Calculated properties

## 4H-silicon carbide, Cl on the C site (Cl_{C}), polytype: 4H, defect charge: +2, total spin: 1/2, C site: hexagonal, approx. defect point group: Cs
PBEsol on HSE06 geometries results
net spin on all the C atoms: 0.29 electrons
net spin on all the Cl atoms: 0.02 electrons
net spin on all the Si atoms: 0.69 electrons